## Gd2O2Se (space group P-3m1), -1.2% uniaxial strain along [0001]
DFT-PBE results
average Poisson strain: 0.337 %

## AlBiFe2O6 (space group R3, rhombohedral), +1.5% axial strain in the [0001] direction
DFT-PBEsol results
average Poisson strain: -0.390 %

## AgCu7O4 (space group R-3m), -3% uniaxial strain along [1-100]
DFT-PBE results
average Poisson strain: 1.452 %

## Zn3In2S6 (space group P3m1, trigonal), +1.5% axial strain in the [1-100] direction
r²SCAN+D3(BJ) results
average Poisson strain: -0.463 %

## Zr2WSiO8 (space group R3m, rhombohedral), +2.25% axial strain in the [0001] direction
DFT (r2SCAN) results
average Poisson strain: -1.042 %

## In2AsSb (space group R3m), +2% uniaxial strain along [1-100]
DFT-PBEsol results
average Poisson strain: -0.592 %

## wurtzite LiBr, -4.5% axial strain in the [1-100] direction
DFT-PBEsol results
average Poisson strain: 1.715 %

## AlGaZnO4 (space group R3m), +1.5% uniaxial strain along [11-20]
DFT-PBE results
average Poisson strain: -0.568 %

## SiGe (space group P3m1), -1.5% uniaxial strain along [1-100]
DFT-PBE results
average Poisson strain: 0.285 %

## AlB2P3 (space group P3m1), -1% uniaxial strain along [0001]
DFT-PBE results
average Poisson strain: 0.161 %

## hexagonal La2O2S (space group P-3m1), +2.4% uniaxial strain along [0001]
DFT-PBEsol results
average Poisson strain: -0.653 %

## BaCaTi2O6 (space group P4/mmm, tetragonal), -1% axial strain in the [001] direction
DFT-PBEsol results
average Poisson strain: 0.245 %

## Ca3Cu2O4Cl2 (space group I4/mmm), +2.4% uniaxial strain along [001]
DFT (r2SCAN) results
average Poisson strain: -0.217 %

## Sn3N4 (space group P31c, trigonal), -1.2% axial strain in the [1-100] direction
DFT-PBEsol results
average Poisson strain: 0.400 %

## SnPb2SeTe2 (space group P-3m1, trigonal), +1.2% axial strain in the [11-20] direction
DFT (r2SCAN) results
average Poisson strain: -0.359 %

## Mo3ReS5Se3 (space group P3m1, trigonal), +2% axial strain in the [1-100] direction
PBE+D3(BJ) results
average Poisson strain: -0.396 %

## w-BN (space group P63mc, hexagonal), +1.5% axial strain in the [0001] direction
DFT (LDA) results
average Poisson strain: -0.078 %

## NbWS2Se2 (space group P-6m2, hexagonal), -1.5% axial strain in the [0001] direction
PBE+D3(BJ) results
average Poisson strain: 0.085 %

## 2H-WSe2 (space group P63/mmc), -1.6% uniaxial strain along [1-100]
PBE+D3(BJ) results
average Poisson strain: 0.272 %

## Cr2Fe2C (space group P4/mmm), -1% uniaxial strain along [001]
DFT-PBE results
remark: doubtful
average Poisson strain: 0.146 %

## ordered Hf0.4Zr0.6N (space group R-3m, rhombohedral), +0.5% axial strain in the [010] direction
DFT-PBE results
average Poisson strain: -0.142 %

## MgS (space group P63mc), -1.5% uniaxial strain along [1-100]
DFT-PBE results
average Poisson strain: 0.511 %

## Ga7P4As2Sb (space group R3m, rhombohedral), +0.75% axial strain in the [0001] direction
DFT-PBE results
average Poisson strain: -0.133 %

## HfSiTe (space group P4/nmm, tetragonal), +3% axial strain in the [110] direction
PBE+D3(BJ) results
average Poisson strain: -1.951 %

## Al3As2Sb (space group I-4m2), +0.75% uniaxial strain along [001]
DFT (r2SCAN) results
average Poisson strain: -0.237 %

## ScNi5 (space group P6/mmm, hexagonal), -2.4% axial strain in the [0001] direction
DFT-PBE results
average Poisson strain: 0.644 %

## CaCu5-type YCo5, -1.5% axial strain in the [0001] direction
DFT-PBEsol results
average Poisson strain: 0.564 %

## PbSi5 (space group P3m1, trigonal), +2.4% axial strain in the [0001] direction
DFT-PBEsol results
average Poisson strain: -0.645 %

## Sc2Ge2Te5 (space group P-3m1, trigonal), -1.5% axial strain in the [1-100] direction
rev-vdW-DF2 results
average Poisson strain: 0.344 %

## Ga3AlN4 (space group P3m1), +0.8% uniaxial strain along [0001]
DFT-PBEsol results
average Poisson strain: -0.151 %

## TlSbPF (space group R3m), +0.75% uniaxial strain along [1-100]
rev-vdW-DF2 results
average Poisson strain: -0.430 %

## Rh6B2Sn5 (space group P-62m, hexagonal), +0.8% axial strain in the [11-20] direction
DFT-PBEsol results
average Poisson strain: -0.220 %